tetragonal Ta₄ReSi₂As (space group I4/mcm)
functional: PBEsol
magnetic moment: 0.00 Bohr magnetons per atom

1T-hafnium disulfide (space group P3̄m1)
functional: r2SCAN+rVV10
magnetic moment: 0.00 Bohr magnetons per atom

rhombohedral Bi₆TeO₁₂ (space group R3̄)
functional: r2SCAN
magnetic moment: 0.00 Bohr magnetons per atom

orthorhombic Li₃CdZn₂In₃As₃P₃ (space group Pmm2)
functional: r2SCAN
magnetic moment: 0.00 Bohr magnetons per atom

tetragonal niobium sulfide (Nb₂S) (space group P4/nmm)
functional: rev-vdW-DF2
magnetic moment: 0.00 Bohr magnetons per atom

π-ytterbium borate
functional: r2SCAN
remark: the magnetic order is undecided
magnetic moment: 0.20 Bohr magnetons per atom

tetragonal cesium potassium palladium carbide (CsKPdC₂) (space group P4₁2₁2)
functional: PBEsol
magnetic moment: 0.00 Bohr magnetons per atom

trigonal magnesium cadmium telluride (Mg₂CdTe₃) (space group P3m1)
functional: r2SCAN+rVV10
magnetic moment: 0.00 Bohr magnetons per atom

Sr2Y3N3H4 (space group I4/mmm)
functional: r2SCAN
magnetic moment: 0.00 Bohr magnetons per atom

orthorhombic NaAg₅Si₃O₉ (space group P2₁2₁2₁)
functional: r2SCAN
magnetic moment: 0.00 Bohr magnetons per atom

hexagonal Pt-Hf-Al compound Pt₂HfAl (space group P6₃/mmc)
functional: r2SCAN
magnetic moment: 0.00 Bohr magnetons per atom

LuAlO3 (space group Ia-3)
functional: r2SCAN
magnetic moment: 0.00 Bohr magnetons per atom